First-principles data

Within ωB97X-D3(BJ), gaseous YPhCl2⁺ (doublet, rearranged, cation of: dichloro(phenyl)yttrium) is found to have a closest Y-C distance of 2.754 Å and a closest Y-Cl distance of 2.392 Å.